transition-state theory on r2SCAN+rVV10 (no better than guessing on published processes) gives the initial uptake of tris(dimethylamino)silane after the inhibitor (dimethylamino)trimethylsilane (100 Pa; a layer with a one-molecule gap in each cell wherever it stays) on bare W(110) against amorphous Si$_{3}$N$_{4}$ having 4.3 NH$_{2}$ and 4.3 NH sites per nm² (precursor pressure of 10 Pa) (remark: this method missed its lab check on sticking probabilities; first steps on ideal surfaces, not a film's selectivity; one patch of a glass that a learned potential made; the reference surface relaxed to a lower form; the slab has a lower form; this approach missed its lab check on selectivity; uptake on W(110) is rough) a log10 uptake rate on W(110) minus log10 uptake rate on Si$_{3}$N$_{4}$ at 150 °C of 12.7, a log10 uptake rate on W(110) minus log10 uptake rate on Si$_{3}$N$_{4}$ at 250 °C of 11.6 and a log10 uptake rate on W(110) minus log10 uptake rate on Si$_{3}$N$_{4}$ at 350 °C of 10.8.